Computed values

Al3As2Sb [P3m1], neutral Al vacancy (site 3 of 6), 48-atom cell by GGA-PBEsol (remark: doubtful) → cell spin magnetic moment 0.281 μB, largest on-site spin moment 0.013 μB
Cs2TiF6 [P-3m1], O substituting for F, 8.33% O by BLYP → cell spin magnetic moment 1 μB, largest on-site spin moment 0.929 μB
Fe2Co4InSb [R-3m], Al substituting for In, 1 in 4 by GGA-PBE → cell spin magnetic moment 45.12 μB, largest on-site spin moment 2.950 μB
GeSi3O8 [Immm], neutral Si vacancy (site 1 of 2), 36-atom cell by GGA-PBE (remark: doubtful) → cell spin magnetic moment 0.273 μB, largest on-site spin moment 0.035 μB
ilmenite-type MnSnO3 [R-3], neutral Sn-on-Mn antisite, 40-atom cell by GGA-PBE → cell spin magnetic moment 5 μB, largest on-site spin moment 4.052 μB
BiSb3Se3Te3 [Cm], Cl substituting for Se (next to 6 Sb), 1 in 9 by HSEsol (remark: doubtful) → cell spin magnetic moment 0.499 μB, largest on-site spin moment 0.044 μB
ScGaAl2N4 [Pmm2], Cd substituting for Al (site 3 of 4), 25% Cd by RPBE (remark: doubtful) → cell spin magnetic moment 0.186 μB, largest on-site spin moment 0.067 μB
Na3CuO2 [Ibam], neutral Na vacancy (11-fold site), 24-atom cell by GGA-PBEsol → cell spin magnetic moment 1 μB, largest on-site spin moment 0.265 μB
Pb3ZrTi2O9 [P4mm], Bi substituting for Pb (site 3 of 3), 1 in 6 by vdW-DF-cx (remark: doubtful) → cell spin magnetic moment 0.153 μB, largest on-site spin moment 0.083 μB
Cu3NbSe3S [R3m], neutral Nb vacancy, 32-atom cell by PW91 → cell spin magnetic moment 0.997 μB, largest on-site spin moment 0.108 μB
Ba3TaTi2O9 [P2/m], Fe substituting for Ti, 1 in 4 by HSE06 → cell spin magnetic moment 4 μB, largest on-site spin moment 3.502 μB
In3GaSe3S [P3m1], Sb substituting for Se (site 2 of 3), under -1.5% of biaxial strain in the (0001) plane (on the ordered crystal's own axes), 16.7% Sb by LDA (remark: doubtful) → cell spin magnetic moment 0.141 μB, largest on-site spin moment 0.047 μB